First-principles data

formula  space group  system  method  interstitial hydrogen binding energy [eV]  effective volume of one added hydrogen atom [Å3]  change in total magnetization of the cell upon insertion of one H atom [μ_B]
Ga2RhCo  P4/mmm, No. 123  H at an interstitial site  DFT (r2SCAN)  -0.87  4.7  0.00